Calculations on Hf2Co [C2/m] with r²SCAN yield a unscreened plasma energy of free electrons of 3.12 eV, a least unscreened plasma energy over polarisations of 2.31 eV, a lowest plasmon of 16.87 eV, a sunlight absorbed by an opaque piece of 41 %, a daylight through a 10 nm film of 19 % and a width of hyperbolic range of 0.00 eV.
With r²SCAN, we obtain for HfTa2B4 [Immm] a unscreened plasma energy of free electrons of 4.22 eV, a least unscreened plasma energy over polarisations of 4.00 eV, a lowest plasmon of 22.93 eV, a sunlight absorbed by an opaque piece of 43 %, a daylight through a 10 nm film of 23 % and a width of hyperbolic range of 0.00 eV.
With r²SCAN, we obtain for Y2RuGe [Amm2] a unscreened plasma energy of free electrons of 2.89 eV, a least unscreened plasma energy over polarisations of 2.15 eV, a lowest plasmon of 7.90 eV, a plasmonic quality −ε1/ε2 at 633 nm of 0.17, a sunlight absorbed by an opaque piece of 42 % and a daylight through a 10 nm film of 23 %.
Calculations on La3Ge7 [Cmmm] with r²SCAN yield a unscreened plasma energy of free electrons of 3.79 eV, a least unscreened plasma energy over polarisations of 2.27 eV, a lowest plasmon of 14.70 eV, a plasmonic quality −ε1/ε2 at 633 nm of 0.32, a sunlight absorbed by an opaque piece of 36 % and a daylight through a 10 nm film of 27 %.
Calculations on MgAg3Ga3 [R-3] with r²SCAN yield a unscreened plasma energy of free electrons of 5.18 eV, a least unscreened plasma energy over polarisations of 4.88 eV, a lowest plasmon of 11.89 eV, a sunlight absorbed by an opaque piece of 37 %, a daylight through a 10 nm film of 12 % and a width of hyperbolic range of 0.00 eV.
Calculations on Sr3Ag2Al4 [C2/m] with r²SCAN yield a unscreened plasma energy of free electrons of 3.23 eV, a least unscreened plasma energy over polarisations of 2.29 eV, a lowest plasmon of 10.10 eV, a plasmonic quality −ε1/ε2 at 633 nm of 0.48, a sunlight absorbed by an opaque piece of 41 % and a daylight through a 10 nm film of 37 %.
Calculations on Ta5Nb [Cmmm] with r²SCAN yield a unscreened plasma energy of free electrons of 8.18 eV, a least unscreened plasma energy over polarisations of 7.75 eV, a lowest plasmon of 21.73 eV, a plasmonic quality −ε1/ε2 at 633 nm of 0.55, a sunlight absorbed by an opaque piece of 32 % and a daylight through a 10 nm film of 43 %.
With r²SCAN, we obtain for La2PdAl [P4/mmm] a unscreened plasma energy of free electrons of 3.57 eV, a least unscreened plasma energy over polarisations of 3.51 eV, a lowest plasmon of 11.43 eV, a plasmonic quality −ε1/ε2 at 633 nm of 0.30, a sunlight absorbed by an opaque piece of 41 % and a daylight through a 10 nm film of 25 %.